First-principles data

intermetallic Zr$_4$CrZn$_3$(110) (P4/mmm, #123) (9.3-Å-thick slab) was studied in PBEsol, where its net moment equals 0.13 μB per atom.
Within HISS, the (010) surface of BaLaNO (Pca21) (8.6 Å film) (remark: doubtful: it includes the strain energy of another functional's geometry) is found to have a surface energy of 0.46 J/m².
Sb2STe2 (R-3m) was studied in rVV10, where its bulk modulus equals 36 GPa.
Within AK13, a lead-for-aluminum substitution (4-fold site) in dicalcium aluminate (Ca$_2$Al$_2$O$_5$) (Fmmm, #69) (substitution level 1/8) is found to have a net spin moment of the cell of 1 μB and a largest spin moment on one atom of 0.219 μB.
TaPd3 (Pmmn) was studied in rev-vdW-DF2, where its density of states within about 0.2 eV of the Fermi level equals 0.523 states/eV per atom.
Within r2SCAN, an antimony-for-cobalt substitution in fct CoPt (substitution level 1/16) is found to have a largest spin moment on one atom of 2.211 μB.
A nanosheet of Al1 B3 N2 P2 (Cm, #8) (layer count 1) was studied in LDA (remark: doubtful), where its electron affinity equals 3.93 eV.
Within MACE-MPA-0 (machine-learned potential), a neutral tungsten-on-aluminum antisite defect (next to 6 Al and 6 V) in V$_3$WAl$_2$C$_2$ (vanadium tungsten aluminum carbide) (P3m1, #156) (relative to the pure elements, supercell of 32 atoms) is found to have a defect formation energy of 0.95 eV.